* trigonal Ba3MnNb2O9 (barium manganese niobate) in No. 164, neutral vacancy on the Nb sublattice (V_Nb), 30-atom cell, μ_i = μ_i(pure element): WC (remark: doubtful: it includes the strain energy of another functional's geometry) formation energy 7.1 eV
* hexagonal CaMg6In4 in No. 187, neutral vacancy on the In sublattice (V_In) (6-fold site), 33-atom cell, μ_i = μ_i(pure element): LDA (remark: doubtful: it includes the strain energy of another functional's geometry) formation energy 0.9 eV
* Zr4GaAl in P4/mcc, neutral Ga vacancy, 24-atom cell, from the pure elements: PBEsol formation energy 2.7 eV
* triclinic GaAl2As2Sb in No. 1, neutral Ga-on-As antisite (Ga_As) (site 2 of 4), 48-atom cell, μ_i = μ_i(pure element): LDA (remark: doubtful: it includes the strain energy of another functional's geometry) formation energy 2.2 eV
* tetragonal Sc4ZrAg3 in No. 123, neutral vacancy on the Zr sublattice (V_Zr), 32-atom cell, μ_i = μ_i(pure element): PBEsol formation energy 2.5 eV
* trigonal LaY2Ga6 in No. 162, neutral vacancy on the Ga sublattice (V_Ga), 27-atom cell, μ_i = μ_i(pure element): LDA (remark: doubtful: it includes the strain energy of another functional's geometry) formation energy 2.2 eV
* Sr2Cu4GeAs3 in P-4m2, neutral Ge-on-As antisite (5-fold site), 30-atom cell, from the pure elements: HSE06 (remark: doubtful: it includes the strain energy of another functional's geometry) formation energy 1.2 eV
* trigonal TiSi2C3 in No. 156, neutral H interstitial (H_i), 54-atom cell, μ_i = μ_i(pure element): HSE06 (remark: doubtful: it includes the strain energy of another functional's geometry) formation energy 1.0 eV